OH-terminated α-cristobalite SiO2(101) bearing 4.9 single Si–OH groups per square nanometer, surface O atom (bonded to Si, and to Ga of the adsorbate; 0.3 Å below the adsorbate-free surface's top heavy atom) beside the adsorbed product of the step Ga-O-H* + Hf(NMe2)4 → Ga-O-Hf(NMe2)3* + HNMe2 (earlier: GaMe3 binds at O-H and loses Me as CH4, then H2O replaces the grafted group's Me with OH, releasing CH4 (twice)), coverage 0.61 × 10¹⁴ cm⁻² by r2SCAN ΔSCF on r2SCAN+rVV10 geometries (remark: its lab check passed, but had no case like this; the product may have lower forms) => O 1s binding energy (referenced to the vacuum level of the adsorbate-free surface, calibrated to one measured line) 536.88 eV, O 1s relative binding energy (substrate line set to zero) -1.10 eV, ΔBE_initial(O 1s) vs. substrate peak -0.64 eV, ΔBE_final(O 1s) vs. substrate peak -0.46 eV